Simulation summary

[HSE06] BaPbTi2O6 (space group Imm2) (remark: doubtful: it includes the strain energy of another functional's geometry): ΔH_mix relative to BaTiO3 (Amm2) and PbTiO3 (Amm2) = 1.728 meV atom⁻¹